Computed values

Within rev-vdW-DF2, the CH₃O adsorbate on Rh(111) precovered with ethylcyclopentadienyl at an areal density of 1.9 nm⁻² (periodic surface cell of 1.57 square nanometres) is found to have a closest O(ads)–Rh(surf) contact of 2.14 Å, a C–H bond length in the adsorbate of 1.11 Å and a C–O bond length in the adsorbate of 1.42 Å.